Simulation summary

r²SCAN gives In substituting for Al (In_Al) in hexagonal Al₃LaPd₂ [P6/mmm] (11.1% In) an a of 5.521 Å, a unit-cell edge length c of 4.289 Å, an average nearest-neighbor distance at the 8-coordinate dopant site of 2.810 Å and a volume change per atom of 2.084 %.
r²SCAN gives orthorhombic CdPbSnTe₃ [Imm2] a mean atomic volume of 32 Å^3/atom.
PBEsol gives monoclinic Br₅CeCs₂I [Cm] a ΔEf of -1.8 eV per atom.
PBEsol gives N substituting for O (N_O) in pyrite iridium oxide (1 in 16) a substitution energy of 1.7 eV.
r²SCAN gives the (110) facet of cubic RhSc₂Zn [Fm3̄m] (9.2 Å film) a mean nearest-neighbour distance of 2.700 Å, a slab thickness d between the centres of the outermost atoms of 7.035 Å and a minimum interatomic distance of 2.586 Å.
EAM (force field) gives monoclinic Co₅Ni₆Pt [Pm] a Hill-averaged shear modulus GH of 69.42 GPa, a Young's modulus (Voigt–Reuss–Hill average) of 184.8 GPa, a maximum phonon frequency at Γ (simulation cell) of 310.8 cm-1, a mixing energy relative to NiPt and NiCo in the P2/m structure of -14.68 meV atom⁻¹, a Hill-averaged Poisson ratio of 0.331 and a speed of sound (longitudinal, polycrystalline) of 5.146 km/s.
r²SCAN+SOC predicts that MgYPdAu [F-43m] has a computed electronic band gap of 0.0 eV.
SevenNet-0+D3(BJ) (machine-learned potential) gives monoclinic BiSbSc₂Te₆ [Pm] (remark: without LO-TO splitting) a highest Γ-point phonon frequency of 205 cm-1.